First-principles data

Calculations on the reaction NMe2* → MeN=CH2* + H* (ligand's decomposition on a metal; following HNMe2 → NMe2* + H) on clean Mo(110) (1.12 nm² cell) with r2SCAN+rVV10 (remark: not checked against measurements) yield a reaction energy ΔE of -0.50 eV and a reaction energy for forming the product at the most favorable site found of -0.92 eV.
With r2SCAN+rVV10, we obtain for the removal of one surface atom as SiI(g) on H-passivated Si(111) (one H per top Si atom) in which 0.9 H/nm² have been swapped for I (1.15 nm² cell) (remark: not checked against measurements; an upper bound) a removal energy of the most easily removed site found, with surface species providing any ligands of 6.47 eV.
Calculations on the reaction [C2F3O2]* + Mo(CO)6 → [C2F3O2]Mo(CO)5* + CO at a full inhibitor layer of CF3COOH (bound by CF3COOH + OH* → C2O2F3* + H2O; 3.4 per nm²), less one molecule per cell, on amorphous SiO2 with 4.1 OH per nm² (1.45 nm² cell) with r2SCAN+rVV10 (remark: not checked against measurements; an unconfirmed saddle; one patch of a glass that a learned potential made; the slab has a lower form) yield a TS energy relative to separated reactants of 0.86 eV and an activation barrier relative to the adsorbed state of 1.54 eV.
Calculations on an O atom (bonded to 2 In and 1 Ga at 1.83 to 2.11 Å) in low-density amorphous structure of InGaZnO₄ at 5.53 grams per cubic centimetre (defect-free, quenched sample 7) with LAK on r2SCAN geometries (remark: such values missed their lab check; a learned potential made the glass) yield a ¹⁷O C_Q of 4.31 MHz.
Calculations on copper in an interstitial position (Cuᵢ) in TiB₂ (#191) with r²SCAN (remark: not checked against measurements; may not be converged with the cell's size; it pushes an atom of B off its site) yield a solution energy of Cu relative to bulk Cu of 8.04 eV.
With PBEsol ΔSCF on r2SCAN+rVV10 geometries, we obtain for an O atom (in C6MoO6; bonded to C, and to Si of the surface) of reacted Mo(CO)6 (turned into C6H2MoNO6 (with NH2 from the slab, on Si)) on amorphous Si₃N₄ slab terminated by NH₂ (4.3 nm⁻²) and NH (4.3 nm⁻²) (coverage 0.86 per nm²) (remark: its lab check passed, but had no case like this; one small patch, and a learned potential made the glass; the surface is metastable, as it has a lower form; other products may be lower) an EB(O 1s) (adsorbate-free surface E_vac = 0, calibrated to one experimental line) of 536.59 eV.
Calculations on the reaction Ru(C2H5)Cp(CO)* → RuCp(CO)* + C2H5* on Ru(10-15) with harmonic transition-state theory on RPBE//rev-vdW-DF2 (remark: the barrier may be far too high, as the path may not begin at the reactant's lowest pose) yield a log10 of the forward rate coefficient in s⁻¹ at 200 °C of 7.6, a log10 of the forward rate coefficient in s⁻¹ at 300 °C of 8.7, a log10 of the forward rate coefficient in s⁻¹ at 400 °C of 9.4 and a log10 of the reverse rate constant in s⁻¹ at 300 °C, per site at unit coverages of 1.7.
With r2SCAN+rVV10, we obtain for a free-standing (010) film of 6 cation layers cut from polar orthorhombic (Pca21) Hf0.5Zr0.5O2 (polar axis c, Hf and Zr in alternate planes, in-plane lattice relaxed, with areas as cut, bare) (remark: not checked against measurements) a surface energy γ (mean of both faces) of 2.19 J m⁻², an energy above the bulk monoclinic (P21/c) polymorph of 642.4 meV per cation, a bulk energy of the parent phase with respect to monoclinic P21/c bulk of 38.7 meV per cation and an absolute vacuum-level difference between the two surfaces of 0.00 eV.
Calculations on O_i in a-In-Ga-Zn-O (In:Ga:Zn = 2:1:2) (at a site where it rests at charge 0 as a peroxide ion, with O bonded to Zn at 2.10 Å, In at 2.20 Å, In at 2.21 Å, and O bonded to In at 2.28 Å, In at 2.41 Å, In at 2.51 Å, Fermi level at the conduction band minimum, against ½O2) with r²SCAN (remark: a learned potential made the glass; not checked against measurements, and a related check on crystals missed; a single hole may be bound too weakly; one site in one model) yield a defect formation energy E^f[X^q] for q = -1 of 0.04 eV.
With one-shot HSE06 on r2SCAN+rVV10 orbitals and geometries, we obtain for a substrate-free HfO₂ film 8 cation layers thick, cut parallel to the (111) plane of the non-polar Pbcn crystal (indexed on a 4.9 × 5.7 × 5.2 Å cell, bare) (remark: this method missed its lab check; the k-mesh can miss a band edge) an IP (bulk VBM, average of both sides) of 8.62 eV.
With ωB97X-D3(BJ), we obtain for gaseous HfCpBr3 (name: tribromo(cyclopentadienyl)hafnium) a ZPVE of 2.399 eV.
With HSE06-D3(BJ)//r2SCAN+rVV10, we obtain for the reaction Al(OCH3)* + 2 F* → Al vacancy + AlF2(OCH3)(g) at a top Al atom (originally bonded to 2 O and 2 F) on amorphous Al₂O₃ with 7.2 F/nm² (1.11 nm² cell) (remark: not checked against measurements; one patch of a glass that a learned potential made; the surface is metastable, as it has a lower form) an energy required for desorption of the etch product of 3.65 eV.
Calculations on the reaction cyclo[C(CH3)CH2CH2CHCH]* → MeCpH* + H* on Rh(211) (MeCpH: 1-methylcyclopentadiene) with r2SCAN+rVV10//rev-vdW-DF2 (remark: not checked against measurements; the slab's lower magnetic state isn't used) yield a reaction energy with each species adsorbed separately of -0.54 eV.
Calculations on the reaction SiCl2SiCl3* → SiCl3* + SiCl2* on Si-terminated PtSi(011) (axes b < a < c) with rev-vdW-DF2 (remark: not checked against measurements) yield a reaction energy with each species adsorbed separately of -0.57 eV.